[PBE0-D3(BJ)//ωB97X-D3(BJ)] gas-phase abstraction TaH3Cp2 + H → TaH2Cp2 + H2 (remark: the same calculation in ωB97M-V missed its lab check on activation energies; strong spin-orbit coupling is left out): activation enthalpy at 298 K relative to the separated reactants on the doublet surface = -6.5 kJ mol⁻¹
[ωB97M-V//ωB97X-D3(BJ)] gas-phase reaction Hf(CH3O)(MeCp)2(CH3) + SiH3NHSiH3 → Hf(N(SiH3)2)(MeCp)2(CH3) + CH3OH, second reactant: a molecular model of an imide bridge; surface modeled: silicon nitride (remark: not checked against measurements): enthalpy of activation at 298 K (singlet pathway, from separated reactants) = 50.8 kJ mol⁻¹
[ωB97M-V//PBE0-D3(BJ)] gas-phase reaction Ta((CH3)3CN)(N(CH3)2)3 → Ta((CH3)3CN)(CH3NCH2)(N(CH3)2) + HN(CH3)2 (remark: this method missed its lab check on main-group barriers; the saddle lies below the separated products): activation enthalpy at 298 K (one step) = 162.5 kJ mol⁻¹
[CCSD(T)//ωB97X-D3(BJ)] the gas-phase addition MoOCl4 + H2O → Mo(OH)2Cl4 (remark: not checked against measurements; its basis overbinds saddles with such heavy atoms, so the barrier is probably too low): enthalpy of activation at 298 K (singlet pathway, from separated reactants) = 127.6 kJ mol⁻¹
[PW6B95-D3(BJ)//ωB97X-D3(BJ)] gas-phase reaction H2O + Si(NH2)4 → NH3 + Si(OH)(NH2)3, second reactant: a molecular model of an amino group; surface modeled: silicon nitride (remark: not checked against measurements): enthalpy of activation at 298 K (singlet pathway, from separated reactants) = 71.4 kJ mol⁻¹
[r2SCAN-D4//ωB97X-D3(BJ)] gas-phase reaction MoH2Cp2 + SiH3NHSiH3 → MoH(N(SiH3)2)Cp2 + H2, second reactant: a molecular model of an imide bridge; surface modeled: silicon nitride (remark: not checked against measurements): enthalpy of activation at 298 K (singlet pathway, from separated reactants) = 212.9 kJ mol⁻¹
[ωB97M-V//ωB97X-D3(BJ)] the gas-phase reaction HCl + SiF(OSiH3)3 → HF + SiCl(OSiH3)3, second reactant: a molecular model of a fluoride; surface modeled: silica (remark: not checked against measurements): enthalpy of activation at 298 K (singlet pathway, from separated reactants) = 155.5 kJ mol⁻¹
[ωB97M(2)//PBE0-D3(BJ)] gas-phase reaction Ti(C5Me5)(OMe)3 + H2 → TiH(OMe)3 + C5Me5H (remark: not checked against measurements): single-step enthalpy barrier at 298 K from separated reactants = 223.0 kJ mol⁻¹
[PBE0-D3(BJ)//ωB97M-V] gas-phase reaction SiH3(GeH3) → SiH2 + GeH4 (remark: the same calculation in ωB97M-V missed its lab check; the saddle lies below the separated products): enthalpy of activation at 298 K (one step) = 193.1 kJ mol⁻¹
[PBE0-D3(BJ)//ωB97X-D3(BJ)] exchange reaction CuI(g) + SiH2Cl2(g) → CuCl(g) + SiH2ClI(g) (remark: not checked against measurements; the saddle lies below the separated products): enthalpy of activation at 298 K (singlet pathway, from separated reactants) = 6.4 kJ mol⁻¹
[ωB97M-V//ωB97X-D3(BJ)] gas-phase silylation reaction Nb(CH3O)5 + Si2H6 → Nb(CH3O)4(SiH3) + SiH3OCH3 (remark: not checked against measurements): enthalpy of activation at 298 K (singlet pathway, from separated reactants) = 74.1 kJ mol⁻¹
[ωB97M(2)//PBE0-D3(BJ)] gas-phase reaction ZnH2 + NH3 → ZnH(NH2) + H2 (remark: not checked against measurements; the barrier from the reactants' complex may be much higher): single-step enthalpy barrier at 298 K from separated reactants = 102.8 kJ mol⁻¹
[ωB97M-V//ωB97X-D3(BJ)] gas-phase protolysis IrCp(CO)2 + HCOOH → Ir(HCOO)(CO)2 + CpH (remark: this method missed its lab check on activation energies; part of the path wasn't followed, so the barrier may be higher): enthalpy of activation at 298 K (singlet pathway, from separated reactants) = 98.2 kJ mol⁻¹
[PW6B95-D3(BJ)//ωB97X-D3(BJ) (ωB97X-V for some structures)] gas-phase reaction MoOF4 + HOSiH2OSiH2OH → Mo(OSiH2OSiH2OH)(OH)F4, second reactant: a molecular model of a pair of neighbouring silanols; surface modeled: silica (remark: not checked against measurements; a proton relay through the neighboring OH wasn't searched, and can be far lower): enthalpy of activation at 298 K (singlet pathway, from separated reactants) = 77.3 kJ mol⁻¹
[r2SCAN-D4//PBE0-D3(BJ)] gas-phase reaction WO2Br2 + SiH4 → WO2HBr + SiH3Br (remark: not checked against measurements): single-step enthalpy barrier at 298 K from separated reactants = 104.7 kJ mol⁻¹
[CCSD(T)//ωB97X-D3(BJ)] abstraction reaction SnCl2 + H → SnCl + HCl in the gas phase (remark: the same calculation in ωB97M-V missed its lab check on activation energies; its basis overbinds saddles with such heavy atoms, so the barrier is probably too low): activation enthalpy at 298 K relative to the separated reactants on the doublet surface = -8.2 kJ mol⁻¹
[ωB97M(2)//PBE0-D3(BJ)] the gas-phase reaction cyclo[CH(SiCl3)CHCHCHCH] → cyclo[C(SiCl2)CHCHCHCH] + HCl (remark: the same calculation in ωB97M-V missed its lab check on main-group barriers; the saddle lies below the separated products): activation enthalpy at 298 K (one step) = 298.2 kJ mol⁻¹
[PBE0-D3(BJ)] gas-phase reaction HfCl3(NEtMe) → HfHCl3 + MeN=CHMe (remark: not checked against measurements; the saddle lies below the separated products): enthalpy of activation at 298 K (one step) = 178.1 kJ mol⁻¹, entropy of activation at 298 K and 1 bar (one step) = -10 J/(mol K)
[ωB97M(2)//PBE0-D3(BJ)] gas-phase reaction Ir(MeCp)(CO)2 + H2 → IrH(CO)2 + MeCpH (remark: not checked against measurements; the saddle lies below the separated products; oxidative addition wasn't searched): single-step enthalpy barrier at 298 K from separated reactants = 168.1 kJ mol⁻¹
[PBE0-D3(BJ)] gas-phase reaction CH3CH(CH3)NHCCH → CH3CHCH2 + CHCNH2 (remark: the same calculation in ωB97M-V missed its lab check on main-group barriers): activation enthalpy at 298 K (one step) = 270.9 kJ mol⁻¹, activation entropy at 298 K and 1 bar (one step) = 21 J/(mol K)
[ωB97M-V//PBE0-D3(BJ)] gas-phase reaction Al(tBu)3 + NH3 → Al(tBu)2(NH2) + isobutane (remark: not checked against measurements; the barrier from the reactants' complex may be much higher): single-step enthalpy barrier at 298 K from separated reactants = 6.5 kJ mol⁻¹, ΔG‡ (298 K, 1 bar), one step, relative to separated reactants = 54 kJ mol⁻¹, ΔG‡ (500 K, 1 bar), one step, relative to separated reactants = 85 kJ mol⁻¹, ΔG‡ (700 K, 1 bar), one step, relative to separated reactants = 116 kJ mol⁻¹
[PW6B95-D3(BJ)//ωB97X-D3(BJ)] gas-phase reaction Ru(C2H5)Cp(CO)2 + cyclo[OSiH2OSiH2OSiH2OSiH2] → Ru(OSiH2OSiH2OSiH2OSiH2CH2CH3)Cp(CO)2, second reactant: a molecular model of a siloxane ring of four Si; surface modeled: silica (remark: not checked against measurements; part of the path wasn't followed, so the barrier may be higher): enthalpy of activation at 298 K (singlet pathway, from separated reactants) = 222.7 kJ mol⁻¹
[PBE0-D3(BJ)] the gas-phase reaction Zr(OiPr)4 + NH3 → Zr(NH2)(OiPr)3 + iPrOH (remark: not checked against measurements; the saddle lies below the separated products; the barrier from the reactants' complex may be much higher): single-step enthalpy barrier at 298 K from separated reactants = 32.8 kJ mol⁻¹, Eyring activation entropy of one step at 298 K and 1 bar, with separated reactants as reference = -184 J/(mol K)
[CCSD(T)//PBE0-D3(BJ)] gas-phase reaction TiCp(OMe)3 → TiCpH(OMe)2 + HCHO (remark: not checked against measurements): enthalpy of activation at 298 K (one step) = 224.5 kJ mol⁻¹
[ωB97M-V//ωB97X-D3(BJ)] gas-phase silylation reaction BCl3 + SiH2Cl2 → BCl2SiHCl2 + HCl (remark: not checked against measurements): enthalpy of activation at 298 K (singlet pathway, from separated reactants) = 187.7 kJ mol⁻¹
[ωB97M(2)//PBE0-D3(BJ)] gas-phase reaction Te(OEt)2 → Te(OH)(OEt) + C2H4 (remark: not checked against measurements): enthalpy of activation at 298 K (one step) = 246.9 kJ mol⁻¹
[r2SCAN-D4//PBE0-D3(BJ)] the gas-phase reaction Al(CH3CH(CH2)CH3)2(CH2CHCH2) → Al(CH3CH(CH2)CH3)(CH2CHCH2)(CH3) + CH3CHCH2 (remark: the same calculation in ωB97M-V missed its lab check on main-group barriers; a bond opens before this saddle, over an unknown barrier): activation enthalpy at 298 K (one step) = 136.8 kJ mol⁻¹
[PW6B95-D3(BJ)//ωB97X-D3(BJ)] the gas-phase oxidative addition MoCl4 + H2O → MoH(OH)Cl4 (remark: the same calculation in ωB97M-V missed its lab check on activation energies): enthalpy of activation at 298 K (singlet pathway, from separated reactants) = 205.1 kJ mol⁻¹
[r2SCAN-D4//PBE0-D3(BJ)] the gas-phase reaction SiH3Ph → SiH2 + C6H6 (remark: not checked against measurements): enthalpy of activation at 298 K (one step) = 254.2 kJ mol⁻¹
[r2SCAN-D4//PBE0-D3(BJ)] gas-phase reaction Lu(OtBu)3 → Lu(OH)(OtBu)2 + Me2C=CH2 (remark: not checked against measurements): enthalpy of activation at 298 K (one step) = 249.8 kJ mol⁻¹
[ωB97M-V//PBE0-D3(BJ)] gas-phase reaction TaEt5 + H2O → TaEt4(OH) + C2H6 (remark: not checked against measurements; the barrier from the reactants' complex may be much higher): single-step enthalpy barrier at 298 K from separated reactants = 13.5 kJ mol⁻¹, ΔG‡ (298 K, 1 bar), one step, relative to separated reactants = 60 kJ mol⁻¹, ΔG‡ (500 K, 1 bar), one step, relative to separated reactants = 92 kJ mol⁻¹, ΔG‡ (700 K, 1 bar), one step, relative to separated reactants = 123 kJ mol⁻¹
[PBE0-D3(BJ)] gas-phase reaction TiCl4 + HF → TiFCl3 + HCl (remark: not checked against measurements; the barrier from the reactants' complex may be much higher): single-step enthalpy barrier at 298 K from separated reactants = 28.7 kJ mol⁻¹, Eyring activation entropy of one step at 298 K and 1 bar, with separated reactants as reference = -128 J/(mol K)